{"formula": "SrCd2Ge2", "sg": "No. 139", "case": "Cd(Ge)[0] center, 25-atom cell", "xc": "r²SCAN", "mean outward relaxation of the nearest neighbours around the defect [Å]": 0.015, "maximum change in position of a host atom [Å]": 0.066}
{"formula": "ZrCuGa", "sg": "No. 216", "xc": "PBEsol", "remark": "without LO-TO splitting", "ω_max(Γ) [cm⁻¹]": 241}
{"formula": "Rh2ZnIn5", "sg": "No. 84", "case": "Vac(Rh)[0] center, 32-atom cell, from the pure elements", "xc": "r²SCAN", "E_form [eV]": 1.82}
{"formula": "ScZrSi", "sg": "No. 129", "case": "Vac(Sc)[0] center, 24-atom cell", "xc": "vdW-DF3-opt2", "electronic DOS in a window of about ±0.4 eV centered on the Fermi energy [states/eV per atom]": 0.855}
{"formula": "Nb6Mo5Co", "sg": "Immm", "case": "(001) surface, 20.2 Å film", "xc": "HSE06", "work function φ [eV]": 4.67}
{"formula": "BaZn2Sb2 (10-11)", "sg": "No. 164", "case": "10.5 Å film", "xc": "MGGAC", "EA [eV]": 3.16}
{"formula": "Ta2TiSi2C5", "sg": "No. 156", "case": "B(C) center (next to 4 Si), 1 in 15", "xc": "r²SCAN", "substitution energy E_sub [eV]": 0.76}
{"formula": "Sc7AlN8", "sg": "No. 10", "case": "Vac(Sc)[0] center (site 3 of 5), 32-atom cell, from the pure elements", "xc": "SevenNet-0 (machine-learned potential)", "E_form [eV]": 8.46}
{"formula": "Au4Ag3CdIn", "sg": "Cm", "xc": "r²SCAN", "remark": "doubtful", "formation energy referenced to the C2/m phases of Au4Ag3In2 and Au4Ag3Cd2 [meV/atom]": 4.619}
{"formula": "Rb2Li2ZrTe4", "sg": "No. 5", "case": "Vac(Rb)[0] center, 36-atom cell, from the pure elements", "xc": "PBEsol", "E_form [eV]": 2.93}
{"formula": "SrSc2Te4", "sg": "P21/m", "case": "Ag substituting for Sr, 1 in 4", "xc": "rev-vdW-DF2", "remark": "doubtful: it includes the strain energy of another functional's geometry", "substitution energy E_sub [eV]": 4.01}
{"formula": "MoIr2Co (100)", "sg": "No. 139", "case": "5.7 Å film", "xc": "r2SCAN+rVV10", "work function φ [eV]": 5.04}